{"formula": "cubic diamond (carbon)", "case": "Nb_C, charge 0, spin 1/2, about D2d symmetry, nucleus: Nb with 12 C at 1.89 to 2.59 Å, part of the defect and with the most spin", "xc": "DD-PBE0 on HSE06 geometries", "remark": "not checked against measurements", "⁹³Nb quadrupolar coupling constant (CQ) [MHz]": -58.3}
{"formula": "monoclinic zirconium(IV) oxide", "case": "H_i–Nb_Zr center, charge -1, spin 1/2, about C1 symmetry, nucleus: Nb with 1 H at 1.77 Å and 7 O at 2.08 to 2.34 Å, part of the defect and with the most spin", "xc": "hybrid DFT (HSE06)", "remark": "not checked against measurements", "⁹³Nb quadrupolar coupling constant (CQ) [MHz]": -48.4, "EFG asymmetry parameter η": 0.79}
{"formula": "m-hafnium(IV) oxide", "case": "F_i–Nb_Hf center, charge +1, spin 1/2, about C1 symmetry, nucleus: Nb with 7 O at 1.90 to 2.28 Å, part of the defect, 3.88 Å from the atom with the most spin", "xc": "PBEsol on HSE06 geometries", "remark": "not checked against measurements", "⁹³Nb quadrupolar coupling constant (CQ) [MHz]": -72.0}